Simulation summary

We ran G₀W₀@r2SCAN + r2SCAN relaxation energies on interstitial Au in alpha-Al2O3 in R-3c (remark: a lower state may be missing; spin-orbit coupling matters here, and is left out; less sure for a partly filled d or f shell; the carriers may be the host's own; the host's gap may be too narrow; the guest may have taken a host atom's site; not converged with the cell's size; not checked against measurements) and found that its transition level ε(+2/+1) measured from the VBM is 3.57 eV and its transition level ε(+1/−1) measured from the VBM is 6.45 eV.